Calculations on ScTiN [P-6m2] with HSE06 yield a formation energy of -1.2 eV/atom.
Calculations on W2VSi2 [P4/mbm, no. 127] with PBEsol yield a computed band-gap energy of 0.0 eV.